formula & symmetry & system & theory & remark & result \\
\hline
rutile-type TiO₂ & - & (101) film at -3% biaxial strain, space group P21/c, the ideal rutile cell's axes, single domain at 0 K and fixed strain & r2SCAN+rVV10 with PBEsol's Born charges and ε∞ & this method missed its lab check; undoped rutile TiO2 comes out much too soft & lowest principal static permittivity 125; middle principal static permittivity 146; highest principal static permittivity 291 \\
Al3Sc & Pm-3m & Cl on Al's site & PBEsol + defect scattering theory & not checked against measurements & residual resistivity in the dilute limit 23.7 μΩ cm per at.% \\
methylated amorphous SiO2 (a model of SiOCH), with 2.8 Si-CH3 and 1.4 OH per nm² & - & butyltrihydroxysilane adsorbed, 1.45 nm² cell & HSE06-D3(BJ)//r2SCAN+rVV10 & not checked against measurements; one patch of a glass that a learned potential made; the slab may have a lower form & molecular adsorption energy (negative if bound) -1.23 eV \\
the fcc Cu(111) / I4/mmm Pt2Si(112) junction & - & listed from the bottom up, matched at 16:4 surface cells, strained by up to 2.4%, each crystal's close-packed rows turned from the last one's by 10° & DFT (r2SCAN) & this method missed its lab check; an idealized interface & work of adhesion (between the lower Cu and the upper Pt2Si) 2.50 J/m² \\